We ran HSE on rutile MgF2 (space group P42/mnm) and found that its theoretical band gap is 9.47 eV. In experiments on it, the band gap is 12.2 eV.

When monoclinic Sr4CaSi2 (space group P21/m, monoclinic) is calculated with r²SCAN, the theoretical band gap is 0.00 eV.